- monoclinic KSbS2 in C2/c: r2SCAN+rVV10 ΔHf -0.8 eV atom⁻¹
- Zr3TiNb4O12N4 in P1: HSE06 ΔHf -2.6 eV atom⁻¹
- cubic Na2Sn2O3 in I213: r²SCAN mean atomic volume 17 A^3/atom
- tetragonal PmMg2Cu4Ge4 in I4/mmm: r²SCAN resistivity ρ at 300 K 14 μΩ-cm